We ran r2SCAN on Sr<sub>2</sub>Cu<sub>2</sub>ZnO<sub>2</sub>Se<sub>2</sub> (I4/mmm, #139) and found that its bulk modulus K is 81 GPa.

When Sc11Ag4Al9 (Cmmm) is calculated with r2SCAN, the ⟨q<sub>Bader</sub>⟩(Sc) is 1.39 e, the ⟨q<sub>Bader</sub>⟩(Ag) is -1.69 e and the ⟨q<sub>Bader</sub>⟩(Al) is -0.95 e.

We ran r²SCAN+SOC on Cs<sub>2</sub>BiBr<sub>5</sub> (cesium bismuth bromide) (Pnma, #62) and found that its spin splitting of the valence band is 0.00 meV, its spin-splitting parameter α of the valence band is 0.00 eV Å, its spin-orbit-induced spin splitting in the conduction band is 0.00 meV and its conduction-band spin-splitting constant α is 0.00 eV Å.

We ran r²SCAN+rVV10 on C16H19OP (Pc) and found that its electron occupation of the 2p subshell per carbon atom is 3.0, its C 2p-band center vs. VBM (occupied states) is -3.67 eV, its electron occupation of the 1s subshell per hydrogen atom is 0.7, its H 1s-band center vs. VBM (occupied states) is -4.47 eV, its electron occupation of the 3p subshell per phosphorus atom is 1.8 and its P 3p-band center vs. VBM (occupied states) is -4.40 eV.

When intermetallic Ca<sub>2</sub>AuGa<sub>2</sub> (C2/m, #12) is calculated with r2SCAN, the elastic stiffness C11 is 79.5 GPa, the elastic stiffness C12 is 45.1 GPa, the elastic stiffness C13 is 43.0 GPa, the elastic stiffness C22 is 94.5 GPa, the elastic stiffness C23 is 36.2 GPa and the elastic stiffness C33 is 82.3 GPa.

We ran r2SCAN on Ca<sub>2</sub>Pd<sub>3</sub>AlSi<sub>4</sub> (calcium palladium aluminum silicide) (P-4m2, #115) and found that its CIELAB lightness L* is 76, its redness (a*) is 4, its CIE 1976 b* coordinate is 18 and its C* is 19.

We ran r2SCAN on intermetallic TmNiSn (Pnma, #62) and found that its formation enthalpy is -0.71 eV/atom.

We ran r²SCAN+SOC on akimotoite (MgSiO3) (R-3) and found that its spin splitting of the valence band is 0.00 meV, its spin-splitting parameter α of the valence band is 0.00 eV Å, its spin-orbit-induced spin splitting in the conduction band is 0.00 meV and its conduction-band spin-splitting constant α is 0.00 eV Å.

When In<sub>2</sub>NpBr<sub>6</sub> (indium neptunium bromide) (P2<sub>1</sub>/c, #14) is calculated with r²SCAN+rVV10 shifted to the HSE06 gap, the theoretical absorption onset energy minus bandgap is 0.13 eV, the direct-transition absorption onset at α = 10 × 10⁴ cm⁻¹ is 3.54 eV, the direct-transition absorption coefficient α(589 nm) is 1.6 per μm and the ideal solar cell efficiency for a 0.5 μm thick absorber with direct absorption only is 19.5 %.

We ran r2SCAN on Hf2NbSn (P4/mmm) (remark: metallic, and in good metals electrons carry most of the heat) and found that its bulk-to-shear modulus ratio is 2.28, its speed of longitudinal sound waves is 4.18 km s⁻¹, its transverse sound velocity is 2.20 km s⁻¹, its Debye sound velocity v<sub>D</sub> is 2.46 km s⁻¹, its θ<sub>D</sub> is 266 K and its κ<sub>ph</sub>,min is 0.63 W/m-K.

When intermetallic TaNb<sub>3</sub>Ru<sub>2</sub> (Cmmm, #65) is calculated with r2SCAN, the unscreened Drude plasma energy is 4.41 eV, the smallest eigenvalue of the unscreened plasma frequency tensor is 4.05 eV, the ħω of the lowest plasmon is 14.20 eV, the plasmonic FOM (−Re ε/Im ε) at 633 nm is 0.11, the fraction of incident sunlight absorbed by an opaque specimen is 34 % and the visible light transmittance of a 10 nm film is 11 %.

When Rb<sub>4</sub>B<sub>9</sub>S<sub>9</sub> (P-1, #2) is calculated with r2SCAN, the density of states effective mass for electrons is 2.6 m₀, the N<sub>c</sub> at 300 K is 1.1e+20 cm⁻³, the CB1–CB2 separation is 0.04 eV, the m<sub>h</sub>* is 7.4 m₀, the hole density-of-states effective mass is 8.2 m₀ and the effective density of states in the valence band at 300 K is 5.8e+20 cm⁻³.

When BC<sub>9</sub>N<sub>2</sub>Br<sub>2</sub>Cl<sub>5</sub>F<sub>2</sub> (P-1, #2) is calculated with r²SCAN+rVV10, the E(VB) − E(VB−1) is 0.08 eV.

When NaNd<sub>2</sub>OsO<sub>6</sub> (sodium neodymium osmium oxide) (P2<sub>1</sub>/c, #14) is calculated with r2SCAN, the hole effective mass along [010] is 2.4 m₀, the hole effective mass at 4 degrees from the crystallographic a direction is 9.3 m₀ and the hole effective mass at 4 degrees from the direction perpendicular to the ab plane is 24 m₀.

When Cs<sub>3</sub>Sc<sub>3</sub>TiS<sub>8</sub> (cesium scandium titanium sulfide) (R-3m, #166) is calculated with r²SCAN+rVV10, the electric field gradient V<sub>zz</sub> at Cs is -19.3 ×10²¹ V/m², the quadrupole asymmetry parameter for cesium is 0.38, the Cs NQCC (absolute value) is 1.60 MHz, the highest-frequency Cs NQR line is 0.338 MHz, the electric field gradient V<sub>zz</sub> at Sc is -0.82 ×10²¹ V/m² and the quadrupole asymmetry parameter for scandium is 0.93.

When intermetallic Fe<sub>3</sub>Ru (Pmmn, #59) is calculated with r2SCAN, the ρ is 8.94 g cm⁻³.